| formula | symmetry | system | theory | formation energy E_f [eV] |
|---|---|---|---|---|
| Th3Al2 | P4/mbm | neutral Th interstitial, 30-atom cell, Th-rich | PBEsol | 2.72 |
| ordered CoGe0.5Si0.5 | P2_1 | neutral Si antisite on the Co site (next to 6 Co, 3 Ge and 4 Si), 32-atom host supercell, chemical potentials taken from the elemental phases | r²SCAN | 3.28 |